DFT results

## CaCuH6Sr (#129)
DFT (PBEsol) results
ΔE_f: -0.36 eV/atom

## Cs5AuSeI2 (P4/nmm)
r2SCAN+rVV10 results
ΔE_f: -1.27 eV/atom

## AsAuTl2 (#63)
r2SCAN+rVV10 results
ΔE_f: -0.03 eV/atom

## C2Cl3Gd3 (#11)
DFT (PBE) results
ΔE_f: -1.41 eV/atom

## LiSiON (Pna21)
DFT (r2SCAN) results
ΔE_f: -1.95 eV/atom

## BMnSi (#63), without spin polarization
DFT (PBE) results
ΔE_f: -0.14 eV/atom

## Na2S3Th (#12)
HSEsol results
ΔE_f: -1.83 eV/atom

## AgFeS4Ti (#74)
DFT (r2SCAN) results
ΔE_f: -0.82 eV/atom

## ScF3 (Fd-3m)
DFT (PBE) results
ΔE_f: -3.94 eV/atom
measured: ScF3 (Pm-3m): formation enthalpy = -1629.2 kJ/mol (298 K)

## Bi3Br2CuTe4 (#157)
r2SCAN+rVV10 results
ΔE_f: -0.35 eV/atom

## CCa3N2Te2 (#12)
DFT (r2SCAN) results
ΔE_f: -1.42 eV/atom

## La3BN2(CN2)3 (P2/m)
DFT (r2SCAN) results
ΔE_f: -1.00 eV/atom

## zinc arsenide (Zn3As2) (#41)
hybrid DFT (HSE06) results
ΔE_f: -0.21 eV/atom
measured: Zn3As2 (phase not stated): formation enthalpy = -133.9 kJ/mol, or -0.2776 eV/atom (298 K)

## Ti3SnB (Pm-3m)
DFT (PBE) results
ΔE_f: -0.49 eV/atom

## Co2Lu (#194)
DFT (r2SCAN) results
ΔE_f: -0.20 eV/atom

## GeAs (P-4)
r2SCAN+D4 results
ΔE_f: 0.03 eV/atom